First-principles data

InLuSe2 (R-3m, No. 166)
functional: r²SCAN
harmonic mean of the directional hole effective masses: 0.222 m₀
G_VRH: 24.46 GPa
Young's modulus (Voigt–Reuss–Hill average): 61.32 GPa
C11: 77.61 GPa
C12: 19.94 GPa

tetragonal Mo2B (I4/mcm), +3% biaxial strain in the (100) plane
functional: GGA-PBEsol
DOS within ~0.2 eV of EF: 0.679 states/eV per atom
E(ε) − E(0): 34.76 meV per atom
mean in-plane stress σ∥ (positive = tensile): 15.04 GPa